Task: estimate the PBEsol ΔSCF on r²SCAN+rVV10 geometries result for a surface Ni atom (bonded to 6 Si; 1.4 Å below the surface's top heavy atom; one of 4 alike) of clean (010) face of orthorhombic NiSi (Pnma, shortest axis b) (remark: its lab check passed, but had no case like this; the thin slab distorts; the surface is metastable, as it has a lower form).
Answer: core-level Ni 2p3/2 binding-energy shift (relative to the substrate's own line) -0.24 eV